Calculated properties

Within r2SCAN+rVV10, BaPdAs [P6₃/mmc] is found to have a volume-normalized absorption cross section of a small nanosphere in water (400–700 nm) of 31 μm²/μm³ and a volume-normalized absorption cross section of a small nanosphere in water (700–1350 nm) of 7.4 μm²/μm³.

Within r2SCAN+U, LiNiCo₂F₈ [Cmmm] is found to have a volume-normalized absorption cross section of a small nanosphere in water (400–700 nm) of 1.9 μm²/μm³ and a volume-normalized absorption cross section of a small nanosphere in water (700–1350 nm) of 0.42 μm²/μm³.

Within r2SCAN, Pt3Cd [Pm-3m] is found to have a volume-normalized absorption cross section of a small nanosphere in water (400–700 nm) of 16 μm²/μm³ and a volume-normalized absorption cross section of a small nanosphere in water (700–1350 nm) of 3.5 μm²/μm³.

LaAu₄In₃ [R3̄m] was studied in r2SCAN, where its volume-normalized absorption cross section of a small nanosphere in water (400–700 nm) equals 12 μm²/μm³ and its volume-normalized absorption cross section of a small nanosphere in water (700–1350 nm) equals 3.5 μm²/μm³.

Within r2SCAN, LaRu₂Si₂N [I4/mmm] is found to have a volume-normalized absorption cross section of a small nanosphere in water (400–700 nm) of 16 μm²/μm³ and a volume-normalized absorption cross section of a small nanosphere in water (700–1350 nm) of 7.7 μm²/μm³.

Within r2SCAN, C15 PrFe2 [Fd-3m] is found to have a volume-normalized absorption cross section of a small nanosphere in water (400–700 nm) of 14 μm²/μm³ and a volume-normalized absorption cross section of a small nanosphere in water (700–1350 nm) of 4.0 μm²/μm³.

AgGaAl [C2/m] was studied in r2SCAN, where its volume-normalized absorption cross section of a small nanosphere in water (400–700 nm) equals 7.2 μm²/μm³ and its volume-normalized absorption cross section of a small nanosphere in water (700–1350 nm) equals 2.6 μm²/μm³.

TiMnCo₂Rh₂Al₂ [P4̄m2] was studied in r2SCAN, where its volume-normalized absorption cross section of a small nanosphere in water (400–700 nm) equals 8.9 μm²/μm³ and its volume-normalized absorption cross section of a small nanosphere in water (700–1350 nm) equals 3.5 μm²/μm³.

La₅Rh₂Ga₅ [C2/m] was studied in r2SCAN, where its volume-normalized absorption cross section of a small nanosphere in water (400–700 nm) equals 19 μm²/μm³ and its volume-normalized absorption cross section of a small nanosphere in water (700–1350 nm) equals 5.2 μm²/μm³.

Within r2SCAN, Sr₂CuAu [P2₁/m] is found to have a volume-normalized absorption cross section of a small nanosphere in water (400–700 nm) of 34 μm²/μm³ and a volume-normalized absorption cross section of a small nanosphere in water (700–1350 nm) of 8.7 μm²/μm³.

Within r2SCAN, Ti₃PdO [Cmcm] is found to have a volume-normalized absorption cross section of a small nanosphere in water (400–700 nm) of 16 μm²/μm³ and a volume-normalized absorption cross section of a small nanosphere in water (700–1350 nm) of 4.0 μm²/μm³.

Ag₅Se₂F₂ [C2/m] was studied in r2SCAN, where its volume-normalized absorption cross section of a small nanosphere in water (400–700 nm) equals 7.2 μm²/μm³ and its volume-normalized absorption cross section of a small nanosphere in water (700–1350 nm) equals 11 μm²/μm³.